Computed values

Task: estimate the r2SCAN ΔSCF on r2SCAN+rVV10 geometries result for an O atom (in CH5O3Si; bonded to 2 O) of the adsorbed product of the step O-SiH2Me* + O3 → O-SiHMe(OOOH)* (earlier: SiH3Me binds at O-H and loses H as H2) on α-cristobalite SiO2(101) with 4.9 Q³ silanols/nm² (adsorbed at a surface density of 0.61 × 10¹⁴ per cm²) (remark: not checked against measurements; the product may have lower forms).
Answer: initial-state part of the O 1s shift (relative to O bonded to 2 O in gaseous O3) -4.58 eV